First-principles data

Nb3B4 (space group No. 71), (017) slab by r2SCAN meta-GGA → electron work function 4.06 eV; vs experimental value: Nb3B4 (Immm): work function = 3.89 eV (298 K)
GaAlTe2 (space group No. 187) by HSE06 hybrid DFT → computed Eg 1.47 eV